Simulation summary

Task: estimate the r2SCAN with a full core hole result for an O atom (of a hydroxyl; neighbours Zn at 1.98 Å (which has 4 O), In at 2.06 Å (5 O); H at 0.985 Å; 0.99 Å from the defect) at interstitial H (charge +1; as a hydroxyl; nearest metals Zn at 2.3 Å, Ga at 2.5 Å, Zn at 2.5 Å, In at 2.6 Å and Zn at 2.9 Å) in amorphous In-Ga-Zn-O (In:Ga:Zn = 1:1:4) (1 eV broadening, energy scale calibrated to ZnO's measured peak) (remark: such values missed their lab check; a learned potential made the glass; includes a lasting rearrangement of the glass).
Answer: onset of the O K-edge absorption (where the cross-section reaches 0.25 Mb) 532.86 eV, centroid of the O K-edge absorption (over 528 to 548 eV) 539.42 eV, peak energy of the O K-edge absorption (1st of 2 peaks) 535.5 eV and peak energy of the O K-edge absorption (2nd of 2 peaks) 539.7 eV

Q: What does LAK with a full core hole on r2SCAN geometries give for an O atom (neighbours Ga at 1.88 Å (which has 4 O), In at 2.22 Å (6 O), In at 2.28 Å (5 O), In at 2.31 Å (6 O)) in InGaZnO4 quenched into the amorphous state at 3 K ps⁻¹ (defect-free, quenched sample 2, 1 eV broadening, energy scale calibrated to ZnO's measured peak) (remark: such values missed their lab check; a learned potential made the glass)?
A: The onset of the O K-edge absorption (where the cross-section reaches 0.25 Mb) is 532.18 eV, the centroid of the O K-edge absorption (over 528 to 548 eV) is 538.32 eV, the peak energy of the O K-edge absorption (1st of 2 peaks) is 533.7 eV and the peak energy of the O K-edge absorption (2nd of 2 peaks) is 539.1 eV.

Q: What does r2SCAN with half a core hole give for an O atom (neighbours In at 2.02 Å (which has 4 O), In at 2.04 Å (5 O), In at 2.27 Å (6 O)) in amorphous indium-zinc oxide (1:1 In:Zn) (defect-free, quenched sample 2, 1 eV broadening, energy scale calibrated to ZnO's measured peak) (remark: such values missed their lab check; a learned potential made the glass)?
A: The onset of the O K-edge absorption (where the cross-section reaches 0.25 Mb) is 530.72 eV, the centroid of the O K-edge absorption (over 528 to 548 eV) is 538.22 eV, the peak energy of the O K-edge absorption (1st of 4 peaks) is 533.5 eV, the peak energy of the O K-edge absorption (2nd of 4 peaks) is 536.7 eV, the peak energy of the O K-edge absorption (3rd of 4 peaks) is 539.0 eV and the peak energy of the O K-edge absorption (4th of 4 peaks) is 545.7 eV.

Task: estimate the r2SCAN with half a core hole result for an O atom (neighbours Zn at 1.94 Å (which has 4 O), Zn at 2.00 Å (4 O), In at 2.12 Å (6 O), In at 2.15 Å (6 O)) in amorphous In-Zn oxide (In:Zn = 1:3) (defect-free, quenched sample 4, 1 eV broadening, energy scale calibrated to ZnO's measured peak) (remark: such values missed their lab check; a learned potential made the glass).
Answer: onset of the O K-edge absorption (where the cross-section reaches 0.25 Mb) 532.26 eV, centroid of the O K-edge absorption (over 528 to 548 eV) 538.79 eV, peak energy of the O K-edge absorption (1st of 2 peaks) 534.4 eV and peak energy of the O K-edge absorption (2nd of 2 peaks) 538.6 eV

Task: estimate the LAK with a full core hole on r2SCAN geometries result for an O atom (neighbours Ga at 1.84 Å (which has 4 O), Ga at 1.96 Å (5 O), Ga at 2.04 Å (4 O); 2.48 Å from the defect) at an O vacancy (charge 0; the missing O was bonded to 3 Ga; nearest metals Ga at 1.4 Å, Ga at 1.6 Å, Ga at 2.1 Å, Ga at 3.0 Å and Ga at 3.4 Å) in amorphous Ga2O3 (1 eV broadening, energy scale calibrated to ZnO's measured peak) (remark: such values missed their lab check; a learned potential made the glass).
Answer: onset of the O K-edge absorption (where the cross-section reaches 0.25 Mb) 531.85 eV, centroid of the O K-edge absorption (over 528 to 548 eV) 538.36 eV, peak energy of the O K-edge absorption (1st of 3 peaks) 533.6 eV, peak energy of the O K-edge absorption (2nd of 3 peaks) 538.5 eV and peak energy of the O K-edge absorption (3rd of 3 peaks) 542.9 eV

Q: What does r2SCAN with a full core hole give for an O atom (neighbours Ga at 1.83 Å (which has 4 O), Zn at 2.05 Å (4 O), Zn at 2.08 Å (5 O), In at 2.25 Å (6 O)) in amorphous In-Ga-Zn-O (In:Ga:Zn = 5:1:6) (defect-free, quenched sample 2, 1 eV broadening, energy scale calibrated to ZnO's measured peak) (remark: such values missed their lab check; a learned potential made the glass)?
A: The onset of the O K-edge absorption (where the cross-section reaches 0.25 Mb) is 532.41 eV, the centroid of the O K-edge absorption (over 528 to 548 eV) is 538.41 eV, the peak energy of the O K-edge absorption (1st of 2 peaks) is 534.5 eV and the peak energy of the O K-edge absorption (2nd of 2 peaks) is 537.4 eV.

Q: What does r2SCAN with half a core hole give for an O atom (neighbours Ga at 1.90 Å (which has 4 O), Ga at 1.96 Å (4 O), In at 2.27 Å (5 O), In at 2.32 Å (5 O); 2.5 Å from the defect) at an O vacancy (charge +2; the missing O was bonded to 1 In and 2 Ga; nearest metals In at 2.1 Å, Ga at 2.2 Å, Ga at 2.3 Å, Ga at 2.7 Å and Ga at 3.2 Å) in amorphous indium-gallium oxide (1:1 In:Ga) (1 eV broadening, energy scale calibrated to ZnO's measured peak) (remark: such values missed their lab check; a learned potential made the glass; includes a lasting rearrangement of the glass)?
A: The onset of the O K-edge absorption (where the cross-section reaches 0.25 Mb) is 532.36 eV, the centroid of the O K-edge absorption (over 528 to 548 eV) is 538.77 eV, the peak energy of the O K-edge absorption (1st of 3 peaks) is 535.7 eV, the peak energy of the O K-edge absorption (2nd of 3 peaks) is 537.1 eV and the peak energy of the O K-edge absorption (3rd of 3 peaks) is 538.9 eV.

Q: What does r2SCAN with half a core hole give for an O atom (neighbours Zn at 1.94 Å (which has 4 O), Zn at 2.05 Å (4 O), In at 2.15 Å (6 O), In at 2.21 Å (5 O)) in amorphous In-Ga-Zn-O (In:Ga:Zn = 2:1:2) (defect-free, quenched sample 4, 1 eV broadening, energy scale calibrated to ZnO's measured peak) (remark: such values missed their lab check; a learned potential made the glass)?
A: The onset of the O K-edge absorption (where the cross-section reaches 0.25 Mb) is 531.58 eV, the centroid of the O K-edge absorption (over 528 to 548 eV) is 538.63 eV and the peak energy of the O K-edge absorption (the only peak) is 536.8 eV.

Task: estimate the LAK with a full core hole on r2SCAN geometries result for an O atom (of a hydroxyl; neighbours Ga at 1.86 Å (which has 4 O), In at 2.31 Å (6 O), Zn at 2.39 Å (5 O); H at 0.973 Å; 0.97 Å from the defect) at interstitial H (charge +1; as a hydroxyl; nearest metals Ga at 2.4 Å, In at 2.5 Å, Zn at 2.8 Å, Ga at 2.9 Å and In at 3.4 Å) in amorphous In-Ga-Zn-O (In:Ga:Zn = 2:2:1) (1 eV broadening, energy scale calibrated to ZnO's measured peak) (remark: such values missed their lab check; a learned potential made the glass).
Answer: onset of the O K-edge absorption (where the cross-section reaches 0.25 Mb) 533.54 eV, centroid of the O K-edge absorption (over 528 to 548 eV) 539.46 eV, peak energy of the O K-edge absorption (1st of 3 peaks) 535.7 eV, peak energy of the O K-edge absorption (2nd of 3 peaks) 538.5 eV and peak energy of the O K-edge absorption (3rd of 3 peaks) 541.4 eV

Task: estimate the r2SCAN with a full core hole result for a random O atom in amorphous In-Ga-Zn-O (In:Ga:Zn = 1:1:2) (defect-free) (remark: such values missed their lab check; a learned potential made the glass).
Answer: onset of the O K-edge absorption (where the cross-section reaches 0.25 Mb, with 1 eV broadening, calibrated to ZnO's measured peak, mean over the 6 sites where it's bonded to 1 In, 1 Ga and 1 Zn) 531.92 eV, onset of the O K-edge absorption (where the cross-section reaches 0.25 Mb, with 1 eV broadening, calibrated to ZnO's measured peak, mean over the 5 sites where it's bonded to 1 In and 3 Zn) 532.06 eV, centroid of the O K-edge absorption (over 528 to 548 eV, with 1 eV broadening, calibrated to ZnO's measured peak, mean over 32 sites) 538.55 eV, centroid of the O K-edge absorption (over 528 to 548 eV, with 1 eV broadening, calibrated to ZnO's measured peak, lowest of 32 sites) 537.99 eV, centroid of the O K-edge absorption (over 528 to 548 eV, with 1 eV broadening, calibrated to ZnO's measured peak, highest of 32 sites) 538.94 eV and scatter (1σ) of the centroid of the O K-edge absorption (over 32 sites) 0.22 eV

Task: estimate the LAK with a full core hole on r2SCAN geometries result for an O atom (neighbours Ga at 1.82 Å (which has 4 O), In at 2.11 Å (5 O), In at 2.23 Å (6 O)) in amorphous In-Ga-Zn-O (In:Ga:Zn = 2:1:1) (defect-free, quenched sample 1, 1 eV broadening, energy scale calibrated to ZnO's measured peak) (remark: such values missed their lab check; a learned potential made the glass).
Answer: onset of the O K-edge absorption (where the cross-section reaches 0.25 Mb) 531.81 eV, centroid of the O K-edge absorption (over 528 to 548 eV) 538.33 eV, peak energy of the O K-edge absorption (1st of 2 peaks) 534.0 eV and peak energy of the O K-edge absorption (2nd of 2 peaks) 536.7 eV

Task: estimate the LAK with a full core hole on r2SCAN geometries result for an O atom (of a hydroxyl; neighbours In at 2.12 Å (which has 5 O), In at 2.28 Å (6 O), In at 2.30 Å (6 O); H at 0.987 Å; 0.99 Å from the defect) at interstitial H (charge +1; as a hydroxyl; nearest metals In at 2.4 Å, Ga at 2.7 Å, In at 2.7 Å, In at 2.8 Å and In at 2.9 Å) in amorphous indium-gallium oxide (3:1 In:Ga) (1 eV broadening, energy scale calibrated to ZnO's measured peak) (remark: such values missed their lab check; a learned potential made the glass).
Answer: onset of the O K-edge absorption (where the cross-section reaches 0.25 Mb) 533.48 eV, centroid of the O K-edge absorption (over 528 to 548 eV) 539.36 eV, peak energy of the O K-edge absorption (1st of 2 peaks) 536.8 eV and peak energy of the O K-edge absorption (2nd of 2 peaks) 540.6 eV